Simulation summary

wurtzite AlN (P6₃mc), Ge_{Al}-Hᵢ pair, charge -1, spin 1/2, about Cs symmetry, nucleus: N with 3 Al at 1.84 Å, 2.3 Å from the atom with the most spin by HSE06 (remark: this charge is never the stable one) -> net p spin on the atom (in its PAW sphere) 0.098 electrons
tetragonal rutile SnO₂, Hg_{Sn}, charge -1, spin 1/2, about C2h symmetry, nucleus: O with 2 Sn at 2.03 Å and 1 Hg at 2.18 Å, 2.18 Å from the atom with the most spin, mean of 2 alike by HSE06 -> net p spin on the atom (in its PAW sphere) 0.151 electrons